[LDA] HfCrN2 in P-6m2: avg. Fermi velocity vF = 1.682 10⁵ m/s
[PBE] InGaSe2 in P4/mmm (remark: doubtful): avg. Fermi velocity vF = 7.848 10⁵ m/s